| Crystal | Symmetry | System | Functional | Remark | Result |
|---|---|---|---|---|---|
| BaAuZn | Cmcm | - | r²SCAN+SOC | - | density of electronic states g(E) within roughly 0.4 eV on either side of the Fermi level 0.589 states/eV per atom |
| ordered SnReSe2.5Te1.5 | P3m1, No. 156 | - | optB86b-vdW | doubtful: the average over energy may be far from the value at the Fermi level itself, and can even change the other way | density of electronic states g(E) within roughly 0.4 eV on either side of the Fermi level 0.580 states/eV per atom |
| Ca2Ta3O8 | C2/m, No. 12 | - | LDA | - | density of electronic states g(E) within roughly 0.4 eV on either side of the Fermi level 0.258 states/eV per atom |
| tantalum disulfide | Fmm2, No. 42 | relaxed from the Fmm2 structure | r²SCAN+rVV10 | - | density of electronic states g(E) within roughly 0.4 eV on either side of the Fermi level 0.609 states/eV per atom |
| NiPd7B4 | Cm, No. 8 | - | r2SCAN | - | density of electronic states g(E) within roughly 0.4 eV on either side of the Fermi level 0.274 states/eV per atom |
| PdCrSe4 | P2/m, No. 10 | NSP calculation | mBEEF | - | density of electronic states g(E) within roughly 0.4 eV on either side of the Fermi level 0.764 states/eV per atom |
| Zr2IrCo | R-3m | - | PBEsol | - | density of electronic states g(E) within roughly 0.4 eV on either side of the Fermi level 0.754 states/eV per atom; maximum site-projected spin moment 1.124 μB |
| SrLa3Mg4 | P4/mmm, No. 123 | - | r2SCAN | - | density of electronic states g(E) within roughly 0.4 eV on either side of the Fermi level 1.016 states/eV per atom |
| Pb3ZrTiRuO9 | Amm2 | +2.4% biaxial strain in the (100) plane | WC | - | density of electronic states g(E) within roughly 0.4 eV on either side of the Fermi level 0.225 states/eV per atom; spin polarization P close to the Fermi level -33.56 %; maximum site-projected spin moment 1.135 μB |
| Fe5Pt6Co | Cmmm, No. 65 | - | WC | - | density of electronic states g(E) within roughly 0.4 eV on either side of the Fermi level 0.822 states/eV per atom; spin polarization P close to the Fermi level -44.48 %; maximum site-projected spin moment 3.054 μB |
| Pd8Sn2Bi | C2/m, No. 12 | uniaxial strain ∥ [100]: +1.6%, transverse dimensions constant | PBEsol | - | density of electronic states g(E) within roughly 0.4 eV on either side of the Fermi level 0.476 states/eV per atom; ΔE vs. the undeformed cell 2.210 meV atom⁻¹; stress along the uniaxial loading direction (positive for tension) 2.673 GPa |
| W6CoPtNi4 | Amm2, No. 38 | - | vdW-DF-cx | - | density of electronic states g(E) within roughly 0.4 eV on either side of the Fermi level 0.796 states/eV per atom |
| VPt3Se6Te2 | P3m1, No. 156 | uniaxial strain ∥ [11-20]: +2%, transverse dimensions constant | LDA | doubtful: the cells may differ in a second way, such as a distortion that only some of them made, so their differences needn't come from the stated change | density of electronic states g(E) within roughly 0.4 eV on either side of the Fermi level 0.467 states/eV per atom |
| LaY5Sb6 | C2/m, No. 12 | - | LDA (VWN) | - | density of electronic states g(E) within roughly 0.4 eV on either side of the Fermi level 0.173 states/eV per atom |
| C16H8Br8GaS4Se8 | C2/c, No. 15 | +1% [001] uniaxial strain | LDA | - | density of electronic states g(E) within roughly 0.4 eV on either side of the Fermi level 0.071 states/eV per atom |
| RaCrS2 | P4/nmm, No. 129 | moments aligned ferromagnetically | r2SCAN | - | density of electronic states g(E) within roughly 0.4 eV on either side of the Fermi level 0.189 states/eV per atom; spin polarization P close to the Fermi level 99.63 %; maximum site-projected spin moment 3.522 μB |
| ZrMn2Zn3 | P4/mmm, No. 123 | (001)-plane biaxial strain: -3% | r2SCAN | - | density of electronic states g(E) within roughly 0.4 eV on either side of the Fermi level 0.489 states/eV per atom; maximum site-projected spin moment 3.871 μB; ΔE vs. the undeformed cell 7.518 meV atom⁻¹; ⟨σ∥⟩ (tension positive) -2.340 GPa |
| Ta5Ga3 | I4/mcm, No. 140 | (110)-plane biaxial strain: -0.8% | r2SCAN | - | density of electronic states g(E) within roughly 0.4 eV on either side of the Fermi level 0.529 states/eV per atom; ΔE vs. the undeformed cell 2.681 meV atom⁻¹; ⟨σ∥⟩ (tension positive) -3.206 GPa |
| indium bismuthide | P2/m, No. 10 | P2/m site ordering, fraction of unlike pairs = 50% | HSE06 | - | density of electronic states g(E) within roughly 0.4 eV on either side of the Fermi level 0.393 states/eV per atom |
| PdNi5 | C2/m, No. 12 | moments aligned ferromagnetically | PBEsol | - | density of electronic states g(E) within roughly 0.4 eV on either side of the Fermi level 1.518 states/eV per atom; spin polarization P close to the Fermi level -63.82 %; maximum site-projected spin moment 0.666 μB |
| In5GaN5As | Cm, No. 8 | (001)-plane biaxial strain: +1% | r2SCAN | - | density of electronic states g(E) within roughly 0.4 eV on either side of the Fermi level 0.061 states/eV per atom; ΔE vs. the undeformed cell 1.811 meV atom⁻¹; ⟨σ∥⟩ (tension positive) 1.810 GPa |
| La3Rh4Ga4 | Immm, No. 71 | - | PBEsol | - | density of electronic states g(E) within roughly 0.4 eV on either side of the Fermi level 0.669 states/eV per atom |
| Hf4MoSi3 | I4/mcm, No. 140 | (110)-plane biaxial strain: +0.8% | PBEsol | - | density of electronic states g(E) within roughly 0.4 eV on either side of the Fermi level 0.555 states/eV per atom; ΔE vs. the undeformed cell 2.431 meV atom⁻¹; ⟨σ∥⟩ (tension positive) 2.813 GPa |
| Ta3MnO8 | Cm, No. 8 | - | PBEsol | not the ground state | density of electronic states g(E) within roughly 0.4 eV on either side of the Fermi level 0.173 states/eV per atom; spin polarization P close to the Fermi level -10.76 %; maximum site-projected spin moment 3.977 μB |